Simulation summary

Q: What does r2SCAN meta-GGA give for the (111) surface of BaSrAuSn [F-43m]?
A: The specific surface energy is 0.43 J/m².

Q: What does r2SCAN+rVV10 give for the (10-10) beta-Be3N2 surface?
A: The specific surface energy is 1.83 J/m².

Task: estimate the r2SCAN meta-GGA result for the (110) surface of BiPtTe [P213].
Answer: specific surface energy 0.59 J/m²

Task: estimate the r2SCAN meta-GGA result for the (100) CaNi4In surface [F-43m] (alternate slab termination).
Answer: specific surface energy 1.51 J/m²

Task: estimate the DFT (PBE) result for the (0001) Y5Pb3 surface [P6_3/mcm].
Answer: specific surface energy 0.93 J/m²

Task: estimate the r2SCAN meta-GGA result for the (001) surface of YZr2Ta3W4 [P4/mmm].
Answer: specific surface energy 1.18 J/m²

Task: estimate the DFT (PBE) result for the (10-11) surface of BaSn2 [P-3m1].
Answer: specific surface energy 0.48 J/m²

Task: estimate the r2SCAN meta-GGA result for the (10-11) surface of TiAs [P63/mmc].
Answer: specific surface energy 1.31 J/m²